Calculated properties

When ScFeC2 [P63/mmc] is calculated with PBEsol, the mean atomic volume is 9.9 Å³ per atom.

We ran r2SCAN on Cu2Mn3Te4 [Pbcn] and found that its maximum atomic magnetic moment μ_max is 4.43 μ_B, its magnetization is 0.00 T and its min(E_non-FM) − E_FM is -121.2 meV per magnetic atom.

When Hg5GaP2O [P4/nmm] is calculated with r2SCAN+rVV10, the volumetric mass density is 10.25 g/cm³, the energy above the convex hull of competing phases is 292 meV atom⁻¹, the atomisation energy per atom is 2.04 eV per atom and the Fermi-level density of states is 0.26 per eV per atom.

We ran PBEsol+DMFT at 600 K with a fixed double counting on Co3Si [Fm-3m] (double counting: fixed, bands: pbesol, kelvin: 600) and found that its proportion of states on the magnetic ions at the poorer edge of the DMFT band gap, defined as 0 if the gap is absent or set by a broad band is 0.00 % and its DMFT lasting moment m averaged over the Co sites is 0.76 μ_B.

We ran r2SCAN+rVV10 on Cu3Si2Bi3 [P1] and found that its mean atomic volume is 21.8 Å³ per atom.

When W5Si2 [P4/nmm] (without spin polarization) is calculated with r2SCAN, the mean atomic volume is 14.8 Å³ per atom.

When WNF [Pbam] is calculated with r2SCAN, the mean atomic volume is 13.2 Å³ per atom.

We ran r2SCAN+rVV10 on LiMo4Co5Ge5 [I-4] and found that its elastic shear modulus is 99 GPa and its E-modulus is 253 GPa.

We ran a learned potential, on a structure that the potential relaxed and DFT didn't on InSbS3 [Pnma] and found that its V_MLIP (MLIP-relaxed geometry, not DFT-relaxed) is 23.23 Å³ per atom, its E_f (MLIP energy and geometry, not DFT-relaxed) is -0.542 eV per atom and its machine-learned force field energy above the hull of competing phases (MLFF-optimised geometry, not optimised by DFT) is -10 meV atom⁻¹.

When VMn2Pd3 [Amm2] is calculated with r2SCAN, the volumetric mass density is 9.00 g/cm³, the energy above the convex hull of competing phases is 119 meV atom⁻¹, the atomisation energy per atom is 4.24 eV per atom and the Fermi-level density of states is 0.53 per eV per atom.

When SrY2SnTe2 [P-3m1] is calculated with r2SCAN, the enthalpy of formation is -1.51 eV per atom.

We ran r2SCAN on Y2Ti3B2 [P2/m] and found that its enthalpy of formation is -0.45 eV per atom.

When a (110)-oriented surface of CaSnN2 [I-42d] is calculated with r2SCAN+rVV10 (remark: may be polar), the specific surface energy is 1.55 J/m^2.

We ran PBEsol on Mo12Fe12C5 [F-43m] and found that its mean atomic volume is 11.3 Å³ per atom.

We ran r2SCAN+U+rVV10 on BiTiSiO5 [P2_12_12_1] and found that its volumetric mass density is 6.17 g/cm³ and its energy above the convex hull of competing phases is 133 meV atom⁻¹.

We ran r2SCAN+U on CuZn2MnInO5 [R3m] and found that its volumetric mass density is 5.75 g/cm³ and its energy above the convex hull of competing phases is 38 meV atom⁻¹.

We ran r2SCAN+U on Cu2NiO3 [Pmmn] and found that its mean atomic volume is 9.8 Å³ per atom.

We ran r2SCAN on ZrTiMn2Ge2 [Amm2] and found that its elastic shear modulus is 77 GPa and its E-modulus is 187 GPa.

When Sc2TiSnO6 [Ibca] is calculated with r2SCAN+rVV10, the mean atomic volume is 12.4 Å³ per atom.

We ran r2SCAN on a (211)-oriented surface of PbBr2 [Fm-3m] and found that its specific surface energy is 0.17 J/m^2.

We ran r2SCAN+rVV10 on a (0001)-oriented surface of MgAl2Se4 [R-3m] and found that its specific surface energy is 0.12 J/m^2.

When Pd2InF7 [P2_12_12] is calculated with r2SCAN, the total magnetic moment per atom is 0.00 μB per atom.

When Mo2CrAl3Ge3 [Fdd2] is calculated with r2SCAN, the K_0 is 149 GPa.

We ran r2SCAN on Rh2Pt3Zn3 [P2/m] and found that its volumetric mass density is 14.54 g/cm³, its atomisation energy per atom is 4.47 eV per atom and its Fermi-level density of states is 0.622 per eV per atom.

We ran r2SCAN+U on TiV2O6 [P4_2/mnm] and found that its maximum atomic magnetic moment μ_max is 0.83 μ_B, its magnetization is 0.26 T and its min(E_non-FM) − E_FM is 5 meV per magnetic atom.

When CsBPO4F [P2_13] is calculated with HSEsol, the theoretical band gap E_g is 8.13 eV.

We ran r2SCAN on TiC8 [P6/mmm] and found that its volumetric mass density is 2.97 g/cm³, its energy above the convex hull of competing phases is 343 meV atom⁻¹, its atomisation energy per atom is 7.16 eV per atom and its Fermi-level density of states is 0.18 per eV per atom.

We ran r2SCAN on HfTi2Mn2H2 [I4/mmm] and found that its maximum atomic magnetic moment μ_max is 3.24 μ_B, its magnetization is 0.45 T, its magnitude of the spin polarization at the Fermi level is 41 % and its min(E_non-FM) − E_FM is 31 meV per magnetic atom.

We ran r2SCAN on Ca3AlAs3 [Cmce] and found that its mean atomic volume is 25.2 Å³ per atom.

When MnGeSi2N5 [P21/c] is calculated with r2SCAN, the maximum atomic magnetic moment μ_max is 3.08 μ_B, the magnetization is 0.00 T and the min(E_non-FM) − E_FM is -218 meV per magnetic atom.

When CoHfS3 [C2/m] is calculated with r2SCAN+rVV10, the maximum atomic magnetic moment μ_max is 2.25 μ_B, the magnetization is 0.00 T and the min(E_non-FM) − E_FM is -63 meV per magnetic atom.

When Sc2HfSi [P4_2/n] is calculated with r2SCAN (remark: the magnetic order is undecided), the maximum atomic magnetic moment μ_max is 0.06 μ_B, the magnetization is 0.04 T, the magnitude of the spin polarization at the Fermi level is 17 % and the min(E_non-FM) − E_FM is 1 meV per magnetic atom.